{"compound": "tetragonal Sc-Pd-Cu compound Sc3Pd2Cu (110) surface", "space_group": "P4/mmm", "system": "d_slab = 6.9 Å", "method": "PBEsol", "electron work function [eV]": 3.61}
{"compound": "cubic gold tin antimonide (AuSnSb)", "space_group": "P213", "method": "PET-OMat-S (machine-learned potential)", "speed of sound (longitudinal, polycrystalline) [km s⁻¹]": 3.143, "transverse wave speed cT in a polycrystalline solid [km s⁻¹]": 1.286, "ΘD (elastic) [K]": 146.9}